Simulation summary

With MACE-MPA-0+D3(BJ) (machine-learned potential), we obtain for YScGaN3 (yttrium scandium gallium nitride) (Imm2) a lowest optical phonon at the zone centre (negative if imaginary) of -157.8 cm⁻¹.
With GFN1-xTB (tight binding), we obtain for hcp Rh (uniaxial strain ∥ [11-20]: +2.4%) a lowest optical phonon at the zone centre (negative if imaginary) of 93.70 cm⁻¹.
With DFT-LDA, we obtain for ordered InSb0.75P0.25 (P-43m) a lowest optical phonon at the zone centre (negative if imaginary) of 41.48 cm⁻¹.
Calculations on MoSi2-type Au2Al with r2SCAN meta-GGA yield a lowest optical phonon at the zone centre (negative if imaginary) of 86.72 cm⁻¹.
Calculations on In3PAs2 (Imm2) with DFT (PBEsol) yield a lowest optical phonon at the zone centre (negative if imaginary) of 53.43 cm⁻¹.
Calculations on Sn3C2Ge (P3m1) with PET-MAD-S 1.6 (machine-learned potential) yield a lowest optical phonon at the zone centre (negative if imaginary) of 54.51 cm⁻¹.
Calculations on WS2 (P63/mmc) (+3.6% biaxial strain in the (0001) plane) with PBE+D3(BJ) yield a lowest optical phonon at the zone centre (negative if imaginary) of 26.08 cm⁻¹ and a mean electronic relative permittivity of 12.18. Measurements on unstrained WS2 (3R, R3m) find an electronic permittivity of 6.8 (along c, from reflectance at 0.83 um, at liquid-nitrogen temperature).
With MACE-MPA-0 (machine-learned potential), we obtain for Mg3PAs (Cmme) a lowest optical phonon at the zone centre (negative if imaginary) of -70.25 cm⁻¹.